Computed values

Ag₂Bi₂O₂SSe in P4mm, no. 99 was studied in LDA, where its atomic volume equals 17.3 Å³/atom.
Within LDA, RhTeCl in C2/m, no. 12 (remark: doubtful: it includes the strain energy of another functional's geometry) is found to have a formation enthalpy of -0.65 eV/atom.
Ga3Se2S in P3m1 was studied in HSE06+D3, where its a-axis length equals 3.701 Å, its unit-cell edge length c equals 24.25 Å, its D_calc equals 4.609 g/cm^3, its nearest-neighbor distance averaged over all atoms equals 2.414 Å, its shortest Ga–neighbor distance in the first coordination shell equals 2.363 Å and its maximum distance from Ga to its first-shell neighbors equals 2.456 Å.
Within r2SCAN, KP₃O₈ in C2/m, no. 12 is found to have a CBM effective mass of 0.71 m₀.
Within HSE06, CrInO₄ in P3̄m1, no. 164 is found to have an atomic volume of 17.0 Å³/atom.
Within LAK, Pb₅S₂SeTe₂ in I4mm, no. 107 is found to have a direction-averaged hole mass mh (harmonic mean) of 0.381 m₀ and a 50th-percentile optical transition energy of 3.087 eV.
Within HSE06, WCoNi₂Ge₂ in P4mm, no. 99 is found to have a formation enthalpy of -0.08 eV/atom.
Within SevenNet-l3i5 (machine-learned potential), UWN₄ in P4/mmm, no. 123 (remark: without LO-TO splitting) is found to have a top zone-centre optical mode of 642 cm-1.